Simulation summary

## Ag3Pd2La2 in C2/m
r2SCAN results
reflectivity (450 nm): 41 %
reflectivity (550 nm): 46 %
reflectivity (633 nm): 51 %
reflectivity (650 nm): 52 %

## V5Mn3 in P4/mmm
r2SCAN results
reflectivity (450 nm): 54 %
reflectivity (550 nm): 55 %
reflectivity (633 nm): 55 %
reflectivity (650 nm): 55 %

## Pa3CeRb4O12 in Im-3m
r2SCAN results
reflectivity (450 nm): 16 %
reflectivity (550 nm): 11 %
reflectivity (633 nm): 9 %
reflectivity (650 nm): 8 %

## ordered Y2AsTe0.5Se0.5 in P2/m
r2SCAN+rVV10 results
reflectivity (450 nm): 28 %
reflectivity (550 nm): 23 %
reflectivity (633 nm): 15 %
reflectivity (650 nm): 13 %

## Al3Zn2Ag6 in R-3m
r2SCAN results
reflectivity (450 nm): 77 %
reflectivity (550 nm): 81 %
reflectivity (633 nm): 81 %
reflectivity (650 nm): 81 %

## Pt2Ca3P4 in C2/m
r2SCAN results
reflectivity (450 nm): 39 %
reflectivity (550 nm): 35 %
reflectivity (633 nm): 32 %
reflectivity (650 nm): 32 %

## In5CuCa6 in Cmmm
r2SCAN results
reflectivity (450 nm): 55 %
reflectivity (550 nm): 57 %
reflectivity (633 nm): 60 %
reflectivity (650 nm): 61 %

## GaTi2Sb3 in P-4m2
r2SCAN results
reflectivity (450 nm): 55 %
reflectivity (550 nm): 51 %
reflectivity (633 nm): 52 %
reflectivity (650 nm): 52 %

## Ca2RhIr3Sn4 in P-4m2
r2SCAN results
reflectivity (450 nm): 49 %
reflectivity (550 nm): 56 %
reflectivity (633 nm): 61 %
reflectivity (650 nm): 62 %

## Ir2Zr7Te2 in Imm2
r2SCAN results
reflectivity (450 nm): 47 %
reflectivity (550 nm): 49 %
reflectivity (633 nm): 51 %
reflectivity (650 nm): 51 %

## YRuGa in Pnma
r2SCAN results
reflectivity (450 nm): 51 %
reflectivity (550 nm): 50 %
reflectivity (633 nm): 56 %
reflectivity (650 nm): 57 %

## In5Pd3Ba in Cmcm
r2SCAN results
reflectivity (450 nm): 48 %
reflectivity (550 nm): 53 %
reflectivity (633 nm): 64 %
reflectivity (650 nm): 65 %

## GaIr4Y2Si3 in P-4m2
r2SCAN results
reflectivity (450 nm): 49 %
reflectivity (550 nm): 50 %
reflectivity (633 nm): 55 %
reflectivity (650 nm): 54 %

## IrMnTi2 in Fm-3m
r2SCAN results
reflectivity (450 nm): 65 %
reflectivity (550 nm): 64 %
reflectivity (633 nm): 61 %
reflectivity (650 nm): 61 %

## TiHfCSe in P6_3mc
r2SCAN results
reflectivity (450 nm): 30 %
reflectivity (550 nm): 37 %
reflectivity (633 nm): 47 %
reflectivity (650 nm): 49 %

## Th4GeAsTe2 in P2/m
r2SCAN+rVV10 results
reflectivity (450 nm): 30 %
reflectivity (550 nm): 25 %
reflectivity (633 nm): 22 %
reflectivity (650 nm): 24 %